transition-state theory on r2SCAN+rVV10 gives the reaction Ru(tmm)(CO)3 → Ru(tmm)(CO)2* + CO* (Ru(tmm)(CO)3 = tricarbonyl(trimethylenemethane)ruthenium) at a full inhibitor layer of 3-hexyne (bound by hexyne → C6H9* + ½ H2; 3.2 per nm²), less one molecule per cell, on bare (0001) face of ruthenium (supercell area 1.57 nm², p_gas = 10 Pa) (remark: not checked against measurements; from a constrained structure, not a true saddle; the inhibitors move aside, over an unknown barrier; the top may be a constrained point on the way into the layer; with estimated vibrations) an activation energy of the reaction from the adsorbed state, from the local Arrhenius slope at 250 °C of 1.08 eV, a log10 of the forward prefactor in s⁻¹ at 250 °C, with the adsorbed state as the initial state of 12.8, a decadic logarithm of the rate coefficient in s⁻¹ for reaction out of the adsorbed state at 250 °C of 2.4, a decadic logarithm of the reverse reaction rate constant, k in s⁻¹, at 250 °C of -14.7 and a log10 of the reaction probability per surface collision at 250 °C of -10.9.
RPBE predicts that B at an interstitial site (B_i) in rock-salt tantalum(IV) carbide (space group Fm-3m, No. 225) (in the most stable geometry along its diffusion pathway) (remark: a rival form or path lies close; not checked against measurements) has a defect relaxation volume of 8.0 Å3.
DD-r2SCAN predicts that O at an interstitial site (O_i) in cubic diamond (carbon) (most stable configuration of each charge state) has a relaxation volume in charge state 0 of 9.8 Å3, a min. slope of formation energy vs. (001) biaxial tensile strain across orientational variants of the defect, charge 0 of -511 meV/%, a maximum dE_f/dε over defect orientations for biaxial tensile strain in the (001) plane, charge state 0 of -509 meV/%, a rate of change of the formation energy with uniaxial-stress tensile strain along [110], q = 0, lowest value over orientations of -462 meV/% and a highest slope of formation energy vs. tensile strain among defect orientations, uniaxial stress along [110], charge 0 of -44 meV/%.
r2SCAN+rVV10 predicts that the band of the antisymmetric deformation of CH3 bonded to O (3 modes per cell) at the reacting site after the step Si-H* + Si(nPr)(OMe)3 → Si-Si(nPr)(OMe)2* + MeOH on Si(100)-(2×1)-H phase with all dimers doubly occupied as H–Si–Si–H (1.2 nm² supercell) (remark: the product may have lower forms) has a position of the band's lowest-lying mode in the harmonic approximation of 1478 1/cm and a highest harmonic normal-mode frequency within the band of 1487 1/cm.
ωB97X-D3(BJ) predicts that gaseous GeCl3(OMe)⁺ (doublet, cation of: trichloro(methoxy)germane) has a Ge–Cl distance (center to ligand) of 2.068 Å, a Ge–O distance of 1.955 Å, a smallest chlorine–germanium–chlorine angle of 116 °, a max. bond angle Cl-Ge-Cl of 118 °, a smallest ∠(Cl–Ge–O) of 98 ° and a max. bond angle Cl-Ge-O of 104 °.
DFT (r2SCAN) predicts that a Cl-on-C substitution next to a missing C atom (ClC–VC) in 4H-carborundum (space group P6_3mc, No. 186) (C(k) and C(k) sites, total magnetization 0 μ_B (q = +3) and 1 μ_B (q = +2), metastable structure at q = +3) (remark: this method missed its lab check) has an E(+3/+2) - E_VBM of 0.55 eV and an E_CBM - E(+3/+2) of 2.06 eV.
rev-vdW-DF2 predicts that the surface reaction CH3C(O)O_ads → CH2C(O)O_ads + H_ads on single-crystal Co(0001) (remark: not checked against measurements) has a ΔE_rxn (species adsorbed separately) of 0.49 eV.
DFT (r2SCAN) predicts that orthorhombic Pca2_1 HfO2:Y (6.25% of cation sites) with compensating vacancies on 1.56% and additional uncompensated vacancies on 1.56% of the O sites (fully relaxed at zero stress, one Hf30Y2O62 special quasirandom structure, uniform switching path that exchanges the polar and spacer layers) (remark: not checked against measurements) has a ΔEsw (switching barrier) of 65.2 meV per formula unit, an energy offset of the reversed-polarization state from the starting state, without dopant migration of 9.3 meV per formula unit and a spontaneous polarization Ps (half the switched charge along c) of 50.9 μC/cm2.
PBE0-D3(BJ)/SMD//B3LYP-D4 predicts that the oxidation of the Ge–Sn bond in the GeSn cluster model GeH2(OH)-SnH3 by HO2⁻ in water (concerted oxidation with 3 additional explicit waters, etchant concentration 1 mol L⁻¹) (remark: this method missed its lab check) has an activation free energy at 25 °C (largest rise from the reactants or any earlier minimum) of 55.1 kJ/mol and a log10 of the Eyring rate constant per bond (s⁻¹) at 25 °C and 1 M etchant of 3.1.
LAK on r2SCAN geometries gives an O atom (bonded to 2 In, 1 Ga and 1 Zn; 3.04 Å from the defect) at an O vacancy (charge +2; the missing O was bonded to 2 In, 1 Ga and 1 Zn; nearest metals Ga at 2.0 Å, Zn at 2.0 Å, In at 2.2 Å, In at 2.7 Å and In at 2.8 Å) in a-InGaZnO4 at a low density of 5.53 g/cm³ (remark: such values missed their lab check; a learned potential made the glass) a ¹⁷O quadrupole coupling constant (C_Q) of -2.53 MHz.
ωB97M-V//ωB97X-D3(BJ) predicts that the reaction CFClI(g) → CFI(g) + Cl(g) (remark: not checked against measurements) has a bond dissociation energy (BDE) at 0 K of 2.72 eV.
LAK on r2SCAN geometries predicts that a Ga atom (bonded to 4 O; 2.77 Å from the defect) at an O vacancy holding two H (charge +2; as one H on metal and a hydroxyl; the missing O was bonded to 3 In; nearest metals In at 2.0 Å, In at 2.2 Å, In at 2.2 Å, Ga at 3.0 Å and Zn at 3.1 Å) in amorphous In-Ga-Zn-O (In:Ga:Zn = 4:2:3) (remark: such values missed their lab check; a learned potential made the glass) has a gallium-71 quadrupolar coupling C_Q of 12.8 MHz.